Calculated properties

BEEF-vdW predicts that ordered Sc₂S₀.₅Se₀.₅Te₂ [Pm] has a volume of 30 A^3/atom. DFT (PBEsol) predicts that hexagonal Zn$_3$Hf [P6$_3$/mmc] has an average DOS within approximately ±0.2 eV of the Fermi level of 0.407 states/eV per atom. HSE06 hybrid DFT predicts that tetragonal NiIr$_5$ [P4/mmm] (remark: without LO-TO splitting) has a highest-frequency Γ mode without LO–TO splitting of 270 cm⁻¹. DFT-LDA gives triclinic Al$_4$Sr$_6$AsP$_7$ [P1] an average electron effective mass of 0.74 m0. DFT-LDA predicts that orthorhombic Al$_2$Ga$_3$InP$_6$ [Pmm2] has a volume of 21 A^3/atom. HSE06 hybrid DFT predicts that Y2Si [R-3m] has a theoretical band gap E$_g$ of 0.0 eV. SCAN predicts that orthorhombic Ir$_2$VNbO$_8$ [Immm] (remark: doubtful: it includes the strain energy of another functional's geometry) has a formation energy per atom of -1.9 eV atom⁻¹. r2SCAN meta-GGA gives orthorhombic Ir$_5$Re [Cmmm] (-1.5% (001) biaxial strain) a lowest Γ-point phonon frequency excluding acoustic modes (imaginary reported as negative) of 112.2 cm⁻¹.